DFT results

r²SCAN with a full core hole run on InGaZnO4 in the amorphous phase, O atom (neighbours Ga at 1.85 Å (which has 4 O), Ga at 1.94 Å (4 O), Zn at 1.96 Å (4 O)), melt-quench model no. 5, without defects, 1 eV smearing, energy calibration from the experimental ZnO peak position (remark: not checked against measurements; a learned potential made the glass) finished: absolute height of the 1st of 3 peaks in the oxygen K-edge absorption spectrum = 1.05 Mb, cross section at the 2nd of 3 maxima in the O K-edge NEXAFS = 1.12 Mb, O K-edge XANES intensity at the top of peak 3 of 3 (as a cross section) = 0.44 Mb